compound; symmetry; functional; bare intraband plasma frequency ħω_p [eV]; smallest eigenvalue of the unscreened plasma frequency tensor [eV]; ħω of the lowest plasmon [eV]; solar absorptance αs (opaque) [%]; daylight transmittance of a 10 nm film [%]; width of the energy range where the principal components of Re ε differ in sign [eV]
Ni2ZrSi; P63/mmc; DFT-r2SCAN; 3.50; 2.02; 16.53; 50; 26; 0.13